Calculated properties

Task: estimate the ωB97X-D3(BJ) result for the reactant complex of the gas-phase abstraction Ru(EtCp)(dmpd) + H → Ru(cyclo[C(CH2CH2)CHCHCHCH])(dmpd) + H2 (doublet; dmpd: 2,4-dimethylpentadienyl).
Answer: entropy at 298 K and 1 bar relative to the separated reactants -84.7 J/(mol K), Ru-H distance (additional bond between the two reactants) 1.59 Å, Ru-H Mayer bond order (additional bond between the two reactants) 0.85, total Hirshfeld charge on the first reactant's atoms 0.09 e and net spin population on the first reactant's atoms 0.95

Task: estimate the ωB97X-D3(BJ) result for an intermediate of the gas-phase ligand exchange AlCl3 + Al(CH3)3 → Al(CH3)Cl2 + Al(CH3)2Cl (singlet, with both the old and the new bonds).
Answer: entropy at 298 K and 1 bar relative to the separated reactants -174.5 J/(mol K), Al-Al distance (additional bond between the two reactants) 2.77 Å, Al-Al Mayer bond order (additional bond between the two reactants) 0.14 and total Hirshfeld charge on the first reactant's atoms -0.11 e

Q: What does ωB97X-D3(BJ) give for the product complex of the gas-phase reaction Si(CH3)3(N(CH3)2) + Si(NH2)(OSiH3)3 → Si(CH3)3(NHSi(OSiH3)3) + HN(CH3)2 (singlet; second reactant: a molecular model of an amino group on oxide; surface modeled: silicon oxynitride)?
A: The entropy at 298 K and 1 bar relative to the separated reactants is -192.9 J/(mol K) and the total Hirshfeld charge on the first reactant's atoms is 0.14 e.

Task: estimate the ωB97X-D3(BJ) result for the reactant adduct in the vapor-phase protolysis step Ga(CH₃)₃ + H₂O₂ → Ga(CH₃)₂(OOH) + CH₄ (2S+1 = 1).
Answer: entropy at 298 K and 1 bar relative to the separated reactants -147.8 J/(mol K) and total Hirshfeld charge on the first reactant's atoms -0.15 e

Q: What does ωB97X-D3(BJ) give for the product complex of the gas-phase reaction HfCp2Cl2 + cyclo[NHSiH2NHSiH2] → Hf(cyclo[NSiH2NHSiH2])Cp2Cl + HCl (singlet; second reactant: a molecular model of a silazane ring of two Si; surface modeled: silicon nitride) (remark: a structure keeps a stray imaginary mode)?
A: The entropy at 298 K and 1 bar relative to the separated reactants is -169.3 J/(mol K).

Q: What does ωB97X-D3(BJ) give for the reactant complex of the gas-phase reaction WCl5 + Si(CH3)(OSiH3)3 → W(CH3)Cl4 + SiCl(OSiH3)3 (doublet; second reactant: a molecular model of a methyl; surface modeled: a low-k organosilicate)?
A: The entropy at 298 K and 1 bar relative to the separated reactants is -201.1 J/(mol K), the W-O distance (additional bond between the two reactants) is 2.23 Å, the W-O Mayer bond order (additional bond between the two reactants) is 0.31, the total Hirshfeld charge on the first reactant's atoms is -0.04 e and the net spin population on the first reactant's atoms is 0.97.

Q: What does ωB97X-D3(BJ) give for the reactant complex of the gas-phase reaction Si(CH3)3(N(CH3)2) + B(OH)(OSiH3)2 → Si(CH3)3(OB(OSiH3)2) + HN(CH3)2 (singlet; second reactant: a molecular model of boron's hydroxyl; surface modeled: silica)?
A: The entropy at 298 K and 1 bar relative to the separated reactants is -172.7 J/(mol K) and the total Hirshfeld charge on the first reactant's atoms is 0.14 e.

Task: estimate the ωB97X-D3(BJ) result for the reactant complex of the gas-phase reaction Ru(cyclo[CHCHCHCHN])(EtCp) + Si(NH2)4 → Ru(EtCp)(NH2) + Si(NH2)3(cyclo[NCHCHCHCH]) (singlet; second reactant: a molecular model of an amino group; surface modeled: silicon nitride).
Answer: entropy at 298 K and 1 bar relative to the separated reactants -160.7 J/(mol K) and total Hirshfeld charge on the first reactant's atoms 0.04 e

Task: estimate the ωB97X-D3(BJ) result for the reactant adduct in the vapor-phase protolysis step WO₂Cl₂ + HCOOH → WO₂(HCOO)Cl + HCl (2S+1 = 1).
Answer: entropy at 298 K and 1 bar relative to the separated reactants -170.2 J/(mol K) and total Hirshfeld charge on the first reactant's atoms -0.12 e

Q: What does ωB97X-D3(BJ) give for the reactant complex of the gas-phase oxidative addition Ir(acac)(CO) + SiH2Cl2 → IrH(SiHCl2)(acac)(CO) (singlet; acac: acetylacetonate)?
A: The entropy at 298 K and 1 bar relative to the separated reactants is -169.9 J/(mol K), the Ir-Cl distance (additional bond between the two reactants) is 2.37 Å, the Ir-Cl Mayer bond order (additional bond between the two reactants) is 0.44 and the total Hirshfeld charge on the first reactant's atoms is -0.19 e.

Task: estimate the ωB97X-D3(BJ) result for the reactant complex of the gas-phase oxidative addition Pt(CH3)2 + HCl → PtH(CH3)2Cl (singlet).
Answer: entropy at 298 K and 1 bar relative to the separated reactants -112.0 J/(mol K) and total Hirshfeld charge on the first reactant's atoms -0.16 e

Q: What does ωB97X-D3(BJ) give for the pre-reactive complex for gas-phase ligand exchange between AlCl₃ and Al(C₂H₅)₃ to form Al(C₂H₅)Cl₂ and Al(C₂H₅)₂Cl (2S+1 = 1)?
A: The entropy at 298 K and 1 bar relative to the separated reactants is -176.9 J/(mol K), the Al-C distance (additional bond between the two reactants) is 2.30 Å, the Al-C Mayer bond order (additional bond between the two reactants) is 0.34, the Al-H distance (additional bond between the two reactants) is 2.01 Å, the Al-H Mayer bond order (additional bond between the two reactants) is 0.16 and the total Hirshfeld charge on the first reactant's atoms is -0.01 e.